PBEsol gives Ca4NBiTe [Cmcm] a lowest optical phonon at the zone centre (negative if imaginary) of 62.92 cm⁻¹, a mean lattice thermal conductivity at 300 K of 3.071 W/(m K) and a mean lattice thermal conductivity at 300 K with a single isotope of each element of 3.091 W/(m K).

PBEsol gives RbSnP [P3m1] a lowest optical phonon at the zone centre (negative if imaginary) of 70.56 cm⁻¹.

r²SCAN gives ordered K₀.₅Na₀.₅TlI₂ [P2/m] (uniaxially strained by +3% along [100], zero transverse strain) a lowest optical phonon at the zone centre (negative if imaginary) of 22.89 cm⁻¹, a mean electronic relative permittivity of 3.784 and a long-wavelength refractive index (mean over directions) of 1.945.

r²SCAN gives nickel monophosphide (NiP) [Cmcm] a lowest optical phonon at the zone centre (negative if imaginary) of 78.44 cm⁻¹.

PBEsol+D3 predicts that CdI2-type silicon(IV) sulfide [P3̄m1] has a lowest optical phonon at the zone centre (negative if imaginary) of 237.0 cm⁻¹.

MACE-MPA-0 (machine-learned potential) gives Ga2AlP3 [P3m1] (on the lattice of Ga2AlAs3) a lowest optical phonon at the zone centre (negative if imaginary) of 51.11 cm⁻¹.

LDA gives AuPdSb [F4̄3m] a lowest optical phonon at the zone centre (negative if imaginary) of 105.9 cm⁻¹.

r²SCAN gives ordered Ga₀.₅Al₁.₅PBi [R3m] a lowest optical phonon at the zone centre (negative if imaginary) of 31.16 cm⁻¹.

PBEsol gives Ca3MgO4 [Cmmm] a lowest optical phonon at the zone centre (negative if imaginary) of 143.8 cm⁻¹, a mean electronic relative permittivity of 3.799 and a long-wavelength refractive index (mean over directions) of 1.949.

PET-OMAD-S (machine-learned potential) gives ScPb2NbO6 [Amm2] a lowest optical phonon at the zone centre (negative if imaginary) of 41.40 cm⁻¹.

PBEsol0 predicts that rock-salt calcia (ε_biax = -1% in the (110) plane) has a lowest optical phonon at the zone centre (negative if imaginary) of 296.0 cm⁻¹.

r²SCAN predicts that YPdP [P63/mmc] (on the lattice of LaPdP) has a lowest optical phonon at the zone centre (negative if imaginary) of 62.73 cm⁻¹.

HSE06 gives B2 PdAl [Pm-3m] (+3.38% shear strain between [110] and [001]) a lowest optical phonon at the zone centre (negative if imaginary) of 207.7 cm⁻¹.

PBEsol gives B-V2O5 [C2/c] (+1.5% shear strain between [001] and [010]) a lowest optical phonon at the zone centre (negative if imaginary) of 113.0 cm⁻¹, a mean electronic relative permittivity of 9.130 and a long-wavelength refractive index (mean over directions) of 3.022. In the lab, unstrained V2O5 (Pmmn) shows an electronic permittivity of 4 and a refractive index of 2.42.

PBEsol predicts that MoIr5 [Cmmm] (at 4 GPa) has a lowest optical phonon at the zone centre (negative if imaginary) of 110.9 cm⁻¹.

r²SCAN gives BaCrF₆ [R3̄m] (ε_biax = -0.5% in the (0001) plane) (remark: doubtful: the run may have ended in a false, metastable or unconverged electronic or spin state) a lowest optical phonon at the zone centre (negative if imaginary) of -643.0 cm⁻¹.

SevenNet-0 (machine-learned potential) gives YScAg4 [C2/m] (+1.5% biaxial strain in the (010) plane) a lowest optical phonon at the zone centre (negative if imaginary) of 67.44 cm⁻¹.

MACE-MPA-0 (machine-learned potential) predicts that TiPd₂O₆ [P3̄1m] has a lowest optical phonon at the zone centre (negative if imaginary) of 166.5 cm⁻¹.

PET-OMat-S (machine-learned potential) predicts that BaFeRhP₂ [I4̄m2] (uniaxially strained by +1% along [001], zero transverse strain) has a lowest optical phonon at the zone centre (negative if imaginary) of 80.62 cm⁻¹.

PBEsol gives Pb4MgS5 [R-3m] a lowest optical phonon at the zone centre (negative if imaginary) of 34.93 cm⁻¹.

rVV10 predicts that ordered AuBr₀.₅I₀.₅ [P4̄2₁m] (-0.5% strain applied along the [110] axis) has a lowest optical phonon at the zone centre (negative if imaginary) of 20.47 cm⁻¹.

MACE-MPA-0 (machine-learned potential) gives PtAu₂Cu₉ [P3̄m1] a lowest optical phonon at the zone centre (negative if imaginary) of 63.45 cm⁻¹.

PET-OMAD-S (machine-learned potential) predicts that In2Al2PBi3 [R3m] has a lowest optical phonon at the zone centre (negative if imaginary) of 22.42 cm⁻¹.

MACE-MPA-0 (machine-learned potential) predicts that CdBe₃S₃Se [Pmm2] (uniaxially strained by +3% along [100], zero transverse strain) has a lowest optical phonon at the zone centre (negative if imaginary) of 68.18 cm⁻¹.